At the r2SCAN+rVV10 level, COS adsorbed on Ru(0001), with a quarter layer of O in hcp hollows (2×2) (coverage 0.99 per nm², intact) (remark: partly dissociated, with a bond stretched by over 18%; at best metastable, as a reacted form is lower in r2SCAN+rVV10) shows a shortest C_ads–Ru_surf bond distance of 2.02 Å, a shortest S_ads–Ru_surf bond distance of 2.36 Å, a shortest O_ads–Ru_surf bond distance of 2.26 Å, a maximum change in S–C bond length upon adsorption of 0.286 Å and a maximum change in C–O bond length upon adsorption of 0.090 Å.